Q: What does HSE06 give for LiLu2RuO6 (space group P21/c)?
A: The average Lu-site bond length (8 nearest neighbors) is 2.390 Å.